Computed values

Formula & Space group & System & Functional & Remark & Result \\
\hline
zirconium dialuminide & No. 191 & -3% [1$\bar{1}$00] uniaxial strain & HSEsol & doubtful & ΔE vs. the undeformed cell 10.22 meV per atom \\
Cs$_2$K$_2$Mg$_4$SbAs$_3$ & No. 107 & (001) in-plane biaxial strain of -0.75% & optB88-vdW & - & ΔE vs. the undeformed cell 0.575 meV per atom; mean in-plane stress (negative in compression) -0.396 GPa \\
Bi2O2S & P-3m1 & -2% biaxial strain in the (0001) plane & AM05 & - & ΔE vs. the undeformed cell 7.426 meV per atom; mean in-plane stress (negative in compression) -3.240 GPa \\
Cd$_3$Se$_2$Te & No. 156 & (0001) in-plane biaxial strain of -1.5% & DFT-PBEsol & - & ΔE vs. the undeformed cell 3.346 meV per atom; mean in-plane stress (negative in compression) -1.186 GPa \\
ordered Cd$_{0.25}$Zn$_{0.75}$O & No. 115 & -0.5% [001] uniaxial strain & MACE-MPA-0 (machine-learned potential) & - & ΔE vs. the undeformed cell 0.053 meV per atom; σ (uniaxial, tension positive) -0.250 GPa \\
Sc$_2$InAlN$_4$ & No. 65 & (100) in-plane biaxial strain of -3% & DFT (LDA) & - & ΔE vs. the undeformed cell 30.86 meV per atom; mean in-plane stress (negative in compression) -16.12 GPa \\
A15 V$_3$Pt & No. 223 & +1.5% [110] uniaxial strain & MEAM (force field) & - & ΔE vs. the undeformed cell 1.288 meV per atom; σ (uniaxial, tension positive) 1.986 GPa \\
delta-TaNO & - & (001) in-plane biaxial strain of +1.5% & DFT-PBEsol & - & ΔE vs. the undeformed cell 6.836 meV per atom; mean in-plane stress (negative in compression) 5.665 GPa \\
weberite strontium pyroantimonate & - & (001) in-plane biaxial strain of -0.8% & MACE-MPA-0 (machine-learned potential) & - & ΔE vs. the undeformed cell 1.600 meV per atom; mean in-plane stress (negative in compression) -2.303 GPa \\
Ba$_2$TlTaO$_6$ & No. 225 & +1.6% [001] uniaxial strain & DFT-r2SCAN & - & ΔE vs. the undeformed cell 1.979 meV per atom; σ (uniaxial, tension positive) 2.597 GPa \\
MnCoZn$_4$ & No. 123 & ε = -3% along [100], all other strain components zero & PET-OMat-S (machine-learned potential) & - & ΔE vs. the undeformed cell 6.093 meV per atom; σ (uniaxial, tension positive) -5.195 GPa \\
Cu$_2$InGaS$_4$ & No. 82 & shear strain of +1.8% between the [001] and [110] directions & WC & - & ΔE vs. the undeformed cell 0.817 meV per atom; tangential stress 0.737 GPa \\
Cd$_2$HgS$_2$Te & No. 44 & (010) in-plane biaxial strain of +1.5% & DFT-PBEsol & - & ΔE vs. the undeformed cell 3.133 meV per atom; mean in-plane stress (negative in compression) 1.211 GPa \\
Sc2AlN3 & P-3m1 & +1.6% biaxial strain in the (0001) plane & PET-OMat-S (machine-learned potential) & - & ΔE vs. the undeformed cell 7.921 meV per atom; mean in-plane stress (negative in compression) 7.371 GPa \\
tiemannite (mercury selenide) & - & (110) in-plane biaxial strain of +2% & PBEsol+D3 & - & ΔE vs. the undeformed cell 4.452 meV per atom; mean in-plane stress (negative in compression) 1.414 GPa \\
Cd$_2$ZnTe$_3$ & No. 156 & (0001) in-plane biaxial strain of -0.5% & DFT-PBEsol & - & ΔE vs. the undeformed cell 0.388 meV per atom; mean in-plane stress (negative in compression) -0.390 GPa \\